Within DFT-r2SCAN, AsBaNbO6 [#14] is found to have an avg. Bader vol. (Ba) of 25.3 Å^3, an avg. Bader vol. (Nb) of 9.5 Å^3, an avg. Bader vol. (As) of 7.6 Å^3 and an avg. Bader vol. (O) of 16.4 Å^3.
LaCuAg2 [C2/c] was studied in DFT-r2SCAN, where its avg. Bader vol. (La) equals 22.7 Å^3, its avg. Bader vol. (Cu) equals 16.4 Å^3 and its avg. Bader vol. (Ag) equals 22.3 Å^3.
Within DFT-r2SCAN, CuLa2Pt2 [#12] is found to have an avg. Bader vol. (La) of 21.9 Å^3, an avg. Bader vol. (Pt) of 27.8 Å^3 and an avg. Bader vol. (Cu) of 16.5 Å^3.
BaBi2CdCs2 [#26] was studied in r²SCAN+rVV10, where its avg. Bader vol. (Cs) equals 39.4 Å^3, its avg. Bader vol. (Ba) equals 30.7 Å^3, its avg. Bader vol. (Cd) equals 29.7 Å^3 and its avg. Bader vol. (Bi) equals 52.7 Å^3.
AlCoMg30O32 [#123] was studied in r²SCAN+U, where its avg. Bader vol. (Mg) equals 4.4 Å^3, its avg. Bader vol. (Co) equals 11.1 Å^3, its avg. Bader vol. (Al) equals 3.3 Å^3 and its avg. Bader vol. (O) equals 13.9 Å^3.
Within r²SCAN+rVV10, F2H5N2Sc [#14] is found to have an avg. Bader vol. (Sc) of 8.6 Å^3, an avg. Bader vol. (N) of 16.4 Å^3, an avg. Bader vol. (H) of 3.4 Å^3 and an avg. Bader vol. (F) of 15.0 Å^3.
AsP2Sc4 [#63] was studied in DFT-r2SCAN, where its avg. Bader vol. (Sc) equals 12.5 Å^3, its avg. Bader vol. (As) equals 33.4 Å^3 and its avg. Bader vol. (P) equals 28.8 Å^3.
Within DFT-r2SCAN, Pt3SnSr2 [#166] is found to have an avg. Bader vol. (Sr) of 17.4 Å^3, an avg. Bader vol. (Pt) of 24.4 Å^3 and an avg. Bader vol. (Sn) of 20.6 Å^3.
Within DFT-r2SCAN, Rh3IrPt2 [P4/mmm] is found to have an avg. Bader vol. (Rh) of 13.3 Å^3, an avg. Bader vol. (Ir) of 14.7 Å^3 and an avg. Bader vol. (Pt) of 15.7 Å^3.
Within DFT-r2SCAN, PdAuF6 [P-1] is found to have an avg. Bader vol. (Pd) of 10.7 Å^3, an avg. Bader vol. (Au) of 17.6 Å^3 and an avg. Bader vol. (F) of 13.5 Å^3.
Within r²SCAN+rVV10, In2Nb3S2Se4 [#187] is found to have an avg. Bader vol. (In) of 24.2 Å^3, an avg. Bader vol. (Nb) of 13.9 Å^3, an avg. Bader vol. (Se) of 26.5 Å^3 and an avg. Bader vol. (S) of 21.6 Å^3.
CuP2U [#139] was studied in DFT-r2SCAN, where its avg. Bader vol. (U) equals 19.1 Å^3, its avg. Bader vol. (Cu) equals 11.6 Å^3 and its avg. Bader vol. (P) equals 18.7 Å^3.